Computed values

Cu4BeZnGe2Se6Te2 (Pm) was studied in PBEsol, where its energy of mixing from Cu2ZnGeSe3Te and Cu2BeGeSe3Te in the Cm structure equals 4.375 meV/atom.